Computed values

Compound; Symmetry; System; Method; Result
H₆NaRb₂Y; Fm3̄m; -; r²SCAN; mean atomic volume 18.4 Å³/atom
Ba3Sr9Bi4I4Br8; P4/mmm; -; HSE; net magnetic moment μ 0.00 μ_B/atom
Ga₂NTi₂; P3̄m1; (0001)-oriented surface; r2SCAN+rVV10; WF 4.34 eV
IrSi2; Fm-3m; -; r²SCAN; bulk elastic modulus 199 GPa
Hf2AlN MAX phase; P63/mmc; (10-10) surface; r2SCAN+rVV10; surface energy per unit area 1.99 J/m^2
N₁₀OZr₈; R3̄m; -; r²SCAN; "ρ 6.31 g/cm³; energy relative to competing phases 74 meV/atom; E_coh per atom 6.95 eV/atom"
BiO₆PbSc; P4₂nm; -; r2SCAN+rVV10; theoretical minimum direct band gap 0.84 eV
Ge₁₈Hf₁₇; P2₁; -; r²SCAN; "elastic shear modulus 66 GPa; tensile modulus 169 GPa"
Ga₃PbTe₄; C2/m; -; r2SCAN+rVV10; "elastic shear modulus 12 GPa; tensile modulus 32 GPa"
Y4AlO6(AsO4); Cc; (101) surface; r²SCAN; surface energy per unit area 1.23 J/m^2
B₈CdHgNbTlZr₄; P31m; -; r²SCAN; "ρ 8.33 g/cm³; energy relative to competing phases 70 meV/atom; E_coh per atom 5.90 eV/atom; DOS at the Fermi level 0.21 per eV per atom"
ordered GeSe₀.₈S₀.₂; C2/m; -; r²SCAN; "ρ 5.44 g/cm³; energy relative to competing phases 120 meV/atom; E_coh per atom 3.38 eV/atom"
Li8Ca5MgSi4N12; C2/m; -; r²SCAN; formation energy from the elements -1.15 eV/atom
CdH₂O₄Pt; P2₁/c; -; HSE; theoretical band gap Eg 2.71 eV
Ga₂GeO₅; Pnnm; -; HSE; mean atomic volume 12.3 Å³/atom
cubic O₃SrV; Pm3̄m; -; r2SCAN+rVV10; formation energy from the elements -3.11 eV/atom